Calculated properties

crystal	case	theory	remark	E_a(from adsorbed state, 250 °C) in the Arrhenius rate law [eV]	log10 k_fwd (k_fwd in s⁻¹, adsorbed reactant) at 250 °C	log10 of the reverse rate constant in s⁻¹ at 250 °C
clean (110) facet of Mo	reaction Mo(PhEt)2 → C16H19Mo* + H* (by C-H scission; Mo(PhEt)2 = bis(ethylbenzene)molybdenum) at a full inhibitor layer of 3-hexyne (bound by hexyne → C6H9* + ½ H2; 3.3 per nm²), less one molecule per cell,, 1.54 nm² cell, gas at 10 Pa	transition-state theory on rev-vdW-DF2//r2SCAN+rVV10	not checked against measurements; with estimated vibrations	0.51	7.6	2.8